DFT results

Sc₅AlN₆ in P6̄m2, hexagonal | PET-OMAD-S (machine-learned potential) | E_form: -1.8 eV/atom
AlCu in Pm-3m | DFT (PBEsol) (remark: doubtful: it includes the strain energy of another functional's geometry) | E_form: -0.2 eV/atom [experimental value: AlCu (C2/m): formation enthalpy = -0.206 eV/atom (298 K)]